First-principles data

bare Cu(111) substrate, ordered monolayer of the amine C18H39N (R-NH2 → RNH2*, R = octadecyl), packing density 3.64 molecules/nm², 1 per supercell; BEEF-vdW on rev-vdW-DF2 geometries (remark: this kind of calculation missed its lab check; such changes were mostly too negative); change in work function after coating (Δφ): -2.36 eV